{"compound": "pristine palladium (111) substrate", "system": "C atom (bonded to 3 C and Ru) of intact adsorbed Ru(EtCp)2, coverage 0.95 per nm²", "method": "PBEsol ΔSCF on r²SCAN+rVV10 geometries", "remark": "its lab check passed, but had no case like this; partly dissociated, with a bond stretched by over 18%", "binding energy of the C 1s photoemission line (zero at the Fermi level, calibrated using one measured line) [eV]": 284.71}
{"compound": "AlAs", "space_group": "F-43m", "system": "in tension along [210], other stresses relaxed", "method": "PBEsol", "remark": "not checked against measurements", "engineering tensile strain at peak stress [%]": 21}
{"compound": "amorphous Zr2Al2O7 network", "system": "one H2 molecule, at one cell's lowest site, centred 1.21 Å from the nearest atom of the undisturbed glass, closest contact H to Al 2.09 Å", "method": "PBE0-D3(BJ) on r²SCAN+rVV10 geometries", "remark": "not checked against measurements; a learned potential made the glass; bonds of the glass change; for the intact gas, which may also react with the glass", "E(host + dissolved gas) − E(host) − E(free gas) [eV]": 0.43}
{"compound": "amorphous Ga2O3", "system": "O atom (neighbours Ga at 1.84 Å (which has 4 O), Ga at 1.86 Å (4 O), Ga at 1.89 Å (4 O); 3.93 Å from the defect) at an O vacancy holding one H (charge 0; as H on metal; the missing O was bonded to 3 Ga; nearest metals Ga at 1.5 Å, Ga at 2.0 Å, Ga at 3.0 Å, Ga at 3.2 Å and Ga at 3.3 Å)", "method": "r2SCAN", "remark": "not checked against measurements; a learned potential made the glass; this form is never the stable one in HSE06", "isotropic hyperfine interaction constant of the ¹⁷O nucleus [MHz]": -81.0, "oxygen-17 principal hyperfine parameter A of smallest magnitude [MHz]": -67.0, "oxygen-17 principal hyperfine parameter A of intermediate magnitude [MHz]": -67.0, "¹⁷O hyperfine principal value (largest in magnitude) [MHz]": -110}